Computed values

m-HfO2, barium substituting for hafnium neighboring tungsten substituting for hafnium, charge -2, spin 1, about C1 symmetry, nucleus: W with 7 O at 1.94 to 2.27 Å, part of the defect and with the most spin by HSE06 => Voronoi atomic spin population ρ 1.473 electrons, net s-electron spin within the atom's projector augmented-wave sphere 0.071 electrons, PAW-sphere p spin population of the atom 0.005 electrons, integrated d spin density inside the atomic PAW sphere 1.401 electrons, atomic f spin population ρf (PAW sphere) 0.001 electrons
4H-SiC, chlorine substituting for carbon neighboring gallium substituting for silicon, 4H polytype, charge +1, spin 1/2, on the hexagonal site of C and the hexagonal site of Si, about Cs symmetry, nucleus: Si with 4 C at 1.89 to 1.91 Å and 1 Si at 2.63 Å, 2.63 Å from the atom with the most spin by PBEsol on HSE06 geometries => Voronoi atomic spin population ρ 0.044 electrons